[ωB97M-V//ωB97X-D3(BJ)] gas-phase reaction Si(CH3)3(N(CH3)2) + Si(O)(OSiH3)2 → Si(CH3)3(OSi(OSiH3)2(N(CH3)2)), second reactant: a molecular model of a silanone, which is an Si=O; surface modeled: silica (remark: not checked against measurements): ΔH_rxn at 298 K = -334.4 kJ mol⁻¹, Gibbs free energy change for the reaction at 100 °C and 1 bar = -263.7 kJ mol⁻¹, Gibbs free energy change for the reaction at 200 °C and 1 bar = -244.0 kJ mol⁻¹, Gibbs free energy change for the reaction at 300 °C and 1 bar = -224.4 kJ mol⁻¹, Gibbs free energy change for the reaction at 400 °C and 1 bar = -204.9 kJ mol⁻¹
[CCSD(T)//PBE0-D3(BJ)] gas-phase reaction cyclo[C(CH(CH3)2)CH2CH2CH(CH3)CH2CH] → cyclo[C(CH(CH3)2)CH2CH2CH(CH3)CHCH] + H (remark: not checked against measurements): enthalpy of reaction at 298 K = 350.6 kJ mol⁻¹
[ωB97M-V//PBE0-D3(BJ)] the gas-phase reaction TiCp(NMe2)3 + NH3 → TiCp(NH2)(NMe2)2 + HNMe2 (remark: not checked against measurements): enthalpy of reaction at 298 K = -1.0 kJ mol⁻¹, ΔG_rxn at 298 K and 1 bar = -8 kJ mol⁻¹, ΔG_rxn at 500 K and 1 bar = -14 kJ mol⁻¹, ΔG_rxn at 700 K and 1 bar = -21 kJ mol⁻¹
[PW6B95-D3(BJ)//ωB97X-D3(BJ)] O + SiH4 → OH + SiH3 (abstraction, gas phase): ΔH_rxn at 298 K = -45.2 kJ mol⁻¹
[ωB97M(2)//PBE0-D3(BJ)] gas-phase reaction GeH3Ph → GeH2 + C6H6 (remark: not checked against measurements): enthalpy of reaction at 298 K = 140.3 kJ mol⁻¹
[CCSD(T)//PBE0-D3(BJ)] the gas-phase reaction SiMe3(NHSiMe3) + HF → SiMe3F + SiMe3(NH2) (remark: not checked against measurements): enthalpy of reaction at 298 K = -76.6 kJ mol⁻¹
[ωB97M-V//ωB97X-D3(BJ)] the gas-phase ligand exchange AlCl3 + Al(CH3)3 → Al(CH3)Cl2 + Al(CH3)2Cl (remark: not checked against measurements): ΔH_rxn at 298 K = -36.5 kJ mol⁻¹, Gibbs free energy change for the reaction at 100 °C and 1 bar = -43.8 kJ mol⁻¹, Gibbs free energy change for the reaction at 200 °C and 1 bar = -45.7 kJ mol⁻¹, Gibbs free energy change for the reaction at 300 °C and 1 bar = -47.6 kJ mol⁻¹, Gibbs free energy change for the reaction at 400 °C and 1 bar = -49.5 kJ mol⁻¹
[r2SCAN-D4//PBE0-D3(BJ)] the gas-phase reaction SiMe3(vinyl) → SiHMe3 + C2H2 (remark: not checked against measurements): enthalpy of reaction at 298 K = 191.9 kJ mol⁻¹